First-principles data

## gaseous Cu(thd), name: (2,2,6,6-tetramethyl-3,5-heptanedionato)copper
binary-encounter-Bethe (BEB) theory on G0W0 levels//ωB97X-D3(BJ) results
remark: not checked against measurements
peak total electron-impact ionization cross section: 37.0 Å²
electron energy at the peak of the ionization cross section: 80 eV

## gaseous Pt(PF3)3, name: tris(trifluorophosphine)platinum
binary-encounter-Bethe (BEB) theory on G0W0 levels//ωB97X-D3(BJ) results
remark: not checked against measurements
peak total electron-impact ionization cross section: 24.0 Å²
electron energy at the peak of the ionization cross section: 100 eV

## gaseous Hacac, name: acetylacetone (enol)
binary-encounter-Bethe (BEB) theory on G0W0 levels//ωB97X-D3(BJ) results
remark: this method missed its lab check
peak total electron-impact ionization cross section: 15.7 Å²

## gaseous AlCp, name: (cyclopentadienyl)aluminium
binary-encounter-Bethe (BEB) theory on G0W0 levels//ωB97X-D3(BJ) results
remark: this method missed its lab check
peak total electron-impact ionization cross section: 15.6 Å²

## gaseous CrO2F, name: fluorodioxochromium
binary-encounter-Bethe (BEB) theory on G0W0 levels//ωB97X-D3(BJ) results
remark: not checked against measurements
peak total electron-impact ionization cross section: 7.34 Å²
electron energy at the peak of the ionization cross section: 108 eV

## gaseous IrCp(CO)(PMe3), name: carbonyl(cyclopentadienyl)(trimethylphosphine)iridium
binary-encounter-Bethe (BEB) theory on G0W0 levels//ωB97X-D3(BJ) results
remark: not checked against measurements
peak total electron-impact ionization cross section: 37.4 Å²
electron energy at the peak of the ionization cross section: 70 eV

## gaseous TeCl(NEtMe), name: chloro(ethylmethylamido)tellurium
binary-encounter-Bethe (BEB) theory on Hartree-Fock orbitals with an ωB97M-V threshold results
remark: this method missed its lab check
peak total electron-impact ionization cross section: 18.0 Å²

## gaseous TiCl3(NEt2), name: trichloro(diethylamido)titanium
binary-encounter-Bethe (BEB) theory on G0W0 levels//ωB97X-D3(BJ) results
remark: not checked against measurements
peak total electron-impact ionization cross section: 27.4 Å²
electron energy at the peak of the ionization cross section: 72 eV

## gaseous MoCl2(CO)3, name: tricarbonyldichloromolybdenum
binary-encounter-Bethe (BEB) theory on G0W0 levels//ωB97X-D3(BJ) results
remark: not checked against measurements; a ground state's spin is unsure
peak total electron-impact ionization cross section: 20.8 Å²
electron energy at the peak of the ionization cross section: 79 eV

## gaseous MgH(vinyl), name: hydrido(vinyl)magnesium
binary-encounter-Bethe (BEB) theory on G0W0 levels//ωB97X-D3(BJ) results
remark: this method missed its lab check
peak total electron-impact ionization cross section: 9.11 Å²

## gaseous CH2Br, name: bromomethyl radical
binary-encounter-Bethe (BEB) theory on G0W0 levels//ωB97X-D3(BJ) results
remark: this method missed its lab check
peak total electron-impact ionization cross section: 7.15 Å²

## gaseous pyridine
binary-encounter-Bethe (BEB) theory on G0W0 levels//ωB97X-D3(BJ) results
remark: this method missed its lab check
peak total electron-impact ionization cross section: 13.3 Å²